DFT results

Compound; Space group; Case; Theory; Result
VLiK2S4; Fddd; biaxial ε_∥ = +1%, (001) plane; GGA-PBEsol; "lattice parameter a 5.821 Å; cell length b 12.72 Å; c-axis length 21.81 Å; crystallographic density D_x 2.175 g/cm³; ⟨d_NN⟩ 2.453 Å; shortest V–X distance (X in the first shell) 2.149 Å"
Sn2NaAs2; R-3m; +1.2% [1-100] uniaxial strain; PET-OMAD-S (machine-learned potential); "strain energy per atom 0.693 meV atom⁻¹; tension-positive uniaxial stress 0.697 GPa"